* Pt at the Σ7 (21-30)[0001] symmetric tilt grain boundary in hcp Ru, substituting for Ru 2.7 Å from the boundary plane, one solute atom per 0.61 nm²: DFT (r2SCAN) (remark: this method missed its lab check) solute segregation energy, referenced to a substitutional site in bulk Ru (negative values favour segregation) -0.21 eV